crystal; symmetry; case; functional; energy of a vacancy of the most electronegative element [eV]; change of the net moment by a vacancy [μB]
zinc silicate; Pbca; neutral missing O atom; r2SCAN; 5.15; 0.00
ordered Hf₁.₅Zr₀.₅N; C2/m; neutral missing N atom; r2SCAN; 4.10; 0.00